Calculated properties

According to r²SCAN, the (10-10) surface plane of Re₂Hf (space group P6₃/mmc) (d_slab = 4.5 Å) (remark: doubtful: it includes the strain energy of another functional's geometry) has a surface energy of 3.2 J/m2.
According to LDA, the (11-20) surface plane of Zn₃S₂Se (space group P3m1) (d_slab = 7.7 Å) (remark: doubtful: it includes the strain energy of another functional's geometry) has a surface energy of 0.6 J/m2.
At the LDA level, the (11-20) surface plane of MgGaInO₄ (space group R3m) (d_slab = 8.5 Å) (remark: doubtful: it includes the strain energy of another functional's geometry) shows a surface energy of 1.5 J/m2.
According to PET-MAD-S 1.6 (machine-learned potential), the (010) surface plane of ordered ZnS₀.₅Se₀.₅ (space group Pmc2₁) (d_slab = 6.8 Å) has a surface energy of 0.4 J/m2.
At the PBE level, the (11-20) surface of Cd2Zn3S5 (space group R3m) (4.0 Å film) shows a surface energy of 0.2 J/m2.
According to PBEsol, the (110) surface plane of LaSO (space group Cmce) (d_slab = 10.7 Å) has a surface energy of 1.0 J/m2.
At the LDA level, the (100) surface of Sc3GaN4 (space group I4/mmm) (6.7 Å film) (remark: doubtful: it includes the strain energy of another functional's geometry) shows a surface energy of 1.4 J/m2.
At the PBE level, the (001) surface plane of Sn₄Ni₃ (space group C2/m) (d_slab = 10.0 Å) (remark: doubtful: it includes the strain energy of another functional's geometry) shows a surface energy of 0.8 J/m2.
At the r²SCAN level, the (100) surface plane of SnNi₂Sc₂ (space group P4/mbm) (d_slab = 7.1 Å) (remark: doubtful: it includes the strain energy of another functional's geometry) shows a surface energy of 1.5 J/m2.
At the WC level, the (110) surface of zinc-blende GaP (space group F-43m) (9.7 Å film) (remark: doubtful: it includes the strain energy of another functional's geometry) shows a surface energy of 0.9 J/m2. In experiments on it, the surface energy is 1.9 J/m² (zinc-blende, (110) face).
According to MEAM (force field), the (110) surface of L10 NiPt (space group P4/mmm) (3.8 Å film) has a surface energy of 2.2 J/m2.
According to SevenNet-0 (machine-learned potential), the (100) surface plane of Ti₅WC₆ (space group C2/m) (d_slab = 6.4 Å) has a surface energy of 2.0 J/m2.
At the LDA level, the (100) surface plane of ordered Ga₀.₅Al₀.₅P (space group P-4m2) (d_slab = 17.3 Å) shows a surface energy of 1.0 J/m2.
According to RPBE, the (0001) surface plane of α-quartz germanium oxide (d_slab = 5.7 Å) (remark: doubtful: it includes the strain energy of another functional's geometry) has a surface energy of 1.5 J/m2.
At the r²SCAN level, the (001) surface plane of monoclinic GaInO₃ (d_slab = 5.9 Å) shows a surface energy of 1.4 J/m2.
At the PBEsol level, the (10-10) surface plane of CuScSi (space group P-62m) (d_slab = 21.9 Å) shows a surface energy of 2.0 J/m2.
At the LDA level, the (11-20) surface plane of Ga₂NP (space group P3m1) (d_slab = 7.1 Å) (remark: doubtful: it includes the strain energy of another functional's geometry) shows a surface energy of 0.7 J/m2.
According to PBEsol, the (100) surface plane of FeCo (space group Cmmm) (d_slab = 5.6 Å) has a surface energy of 2.9 J/m2.
According to PET-OMAD-S (machine-learned potential), the (100) surface plane of ordered ReSi₀.₅Ge₀.₅ (space group P2₁) (d_slab = 9.6 Å) has a surface energy of 2.1 J/m2.
At the PBEsol level, the (11-20) surface plane of ordered In₀.₅Ga₀.₅N (space group R-3m) (d_slab = 4.7 Å) shows a surface energy of 1.8 J/m2.
At the PBEsol level, the (11-20) surface of GaAl3O6 (space group R-3) (7.3 Å film) shows a surface energy of 1.6 J/m2.
At the SevenNet-l3i5 (machine-learned potential) level, the (110) surface plane of Ir₂MgSi (space group Fm-3m) (d_slab = 6.3 Å) shows a surface energy of 1.2 J/m2.
According to vdW-DF, the (001) surface plane of AlMoB MAB phase (d_slab = 4.6 Å) (remark: doubtful: it includes the strain energy of another functional's geometry) has a surface energy of 2.6 J/m2.
At the r²SCAN level, the (110) surface of CoCu2Ti (space group P4mm) (6.4 Å film) (remark: doubtful: it includes the strain energy of another functional's geometry) shows a surface energy of 1.7 J/m2.
At the PBE level, the (010) surface of Sn2Ge3SeTe4 (space group Cm) (4.2 Å film) (remark: doubtful: it includes the strain energy of another functional's geometry) shows a surface energy of 0.1 J/m2.
According to r²SCAN, the (100) surface plane of RuWN (space group P4/nmm) (d_slab = 5.7 Å) (remark: doubtful: it includes the strain energy of another functional's geometry) has a surface energy of 2.4 J/m2.
According to PET-OMat-S (machine-learned potential), the (11-20) surface plane of ordered Cd₀.₅Hg₀.₅Se₀.₅Te₀.₅ (space group P3m1) (d_slab = 8.8 Å) has a surface energy of 0.1 J/m2.
According to WC, the (110) surface plane of AlYSi (space group Cmcm) (d_slab = 14.8 Å) (remark: doubtful: it includes the strain energy of another functional's geometry) has a surface energy of 1.6 J/m2.
According to r²SCAN, the (11-20) surface plane of hexagonal hafnium diboride (d_slab = 4.7 Å) has a surface energy of 3.6 J/m2.
At the PBE level, the (010) surface of TiNbB2 (space group Amm2) (6.6 Å film) shows a surface energy of 3.5 J/m2.
At the r²SCAN level, the (010) surface plane of NbTiZr₂N₄ (space group C2/m) (d_slab = 4.7 Å) (remark: doubtful: it includes the strain energy of another functional's geometry) shows a surface energy of 2.8 J/m2.
At the PBE level, the (100) surface of AuSn2 (space group Pbca) (10.4 Å film) (remark: doubtful: it includes the strain energy of another functional's geometry) shows a surface energy of 0.5 J/m2.